Calculated properties

At the optB86b-vdW on r2SCAN geometries level, Os migration by the vacancy mechanism in TiAl3 in I4/mmm (starting from Os on Al's site and a vacancy of Al, whose lowest pair has Os moved to Ti's site) (remark: not checked against measurements; the host rearranges differently round the pair and the lone vacancy) shows a solute-vacancy binding energy (positive if they attract) of 0.62 eV.

According to HSE06, an Y_La-Zr_La pair in hexagonal lanthanum oxide (charge 0, spin 1/2, about Cs symmetry, nucleus: Zr with 5 O at 2.06 to 2.13 Å, part of the defect and with the most spin) (remark: this charge is never the stable one; the isotropic part lacks core polarization) has an axial ⁹¹Zr hyperfine coupling b (A∥ = a + 2b) of -7.11 MHz.